Simulation summary

Q: What does rev-vdW-DF2 give for the band of the O-C stretch of CH3 bonded to O (one mode per cell) at the reacting site after the step O-H* + Hf(MeCp)2Me(OMe) → O-Hf(MeCp)Me(OMe)* + MeCpH on α-cristobalite SiO2(101) with a single-silanol density of 4.9 nm⁻² (cell area 1.6 nm²) (remark: such values missed their lab check in r2SCAN+rVV10; the product may have lower forms)?
A: The ν̃_harm is 1102 cm-1.